Q: What does r2SCAN+rVV10 give for Tl2CeAg2S4 in C2/m?
A: The me*[010] is 16 mₑ.

Task: estimate the r2SCAN result for GaZrSbO6 in P4_2nm.
Answer: effective mass of electrons in the (001) plane 0.53 mₑ and electron m* (∥ c) 0.42 mₑ

Q: What does r2SCAN+rVV10 give for K2PtTeSe in Imm2?
A: The electron effective mass along [100] is 0.28 mₑ, the electron m* (∥ c) is 0.39 mₑ and the me*[010] is 15 mₑ.

Task: estimate the r2SCAN+U result for LiHf2VF11 in C2/m.
Answer: electron m* (∥ c) 2.4 mₑ

Task: estimate the r2SCAN result for BaBiO(BO3) in Pnma.
Answer: electron m* (∥ c) 0.55 mₑ, me*[010] 0.74 mₑ and electron effective mass along [100] 1.6 mₑ

Task: estimate the r2SCAN+rVV10 result for K2PbGeCl6 in R3.
Answer: effective mass of electrons in the (001) plane 1.2 mₑ and electron m* (∥ c) 0.95 mₑ

Q: What does r2SCAN give for ScAm(BO3)2 in R-3?
A: The effective mass of electrons in the (001) plane is 8.7 mₑ and the electron m* (∥ c) is 12 mₑ.

Q: What does r2SCAN+rVV10 give for C32H34N4O6 in P-1?
A: The electron effective mass along [100] is 0.69 mₑ and the effective electron mass at 11° to the b* axis is 26 mₑ.